Computed values

According to r2SCAN, the (401) surface of alpha-selenium dioxide (remark: perhaps lowered by a distortion) has a specific surface energy of 0.3 J m-2. According to r2SCAN, the (10-1) surface of Ag2CdSnTe3S [P1] has a specific surface energy of 0.3 J m-2.